ZnAg2AsSe2S2 (C2, monoclinic)
functional: DFT (PBEsol)
D(E) averaged from about 0.4 eV below to about 0.4 eV above EF: 0.308 states/eV per atom
enthalpy of mixing ΔH_mix from the I-4 end members Ag2ZnAsS4 and Ag2ZnAsSe4: 3.553 meV/atom